Calculated properties

1. amorphous InGaZnO4 (cooled at 3 K/ps), In atom (bonded to 5 O; 2.65 Å from the defect) at an O vacancy holding two H (charge +2; as one H on metal and a hydroxyl; the missing O was bonded to 2 In and 2 Zn; nearest metals In at 2.1 Å, In at 2.1 Å, Zn at 2.2 Å, Zn at 2.5 Å and Ga at 3.4 Å): r2SCAN (remark: not checked against measurements; a learned potential made the glass; without the cell's charged background, about 0.2 eV higher per unit of positive charge; with the core hole its sign may differ) initial-state indium 1s core-electron binding energy minus its mean value in the film without defects -0.13 eV, initial-state contribution to the In 1s binding energy shift, referenced to the same atom with no defect present 0.08 eV
2. amorphous In-Ga-Zn oxide (In:Ga:Zn = 3:1:1), In atom (bonded to 5 O; 2.97 Å from the defect) at interstitial H (charge -1; as H on metal; nearest metals Zn at 1.6 Å, In at 1.9 Å, In at 3.0 Å, In at 3.4 Å and In at 3.5 Å): r2SCAN (remark: not checked against measurements; a learned potential made the glass; usually not the lowest form at this charge; without the cell's charged background, about 0.2 eV higher per unit of positive charge; with the core hole its sign may differ) initial-state indium 1s core-electron binding energy minus its mean value in the film without defects -0.01 eV, initial-state contribution to the In 1s binding energy shift, referenced to the same atom with no defect present 0.07 eV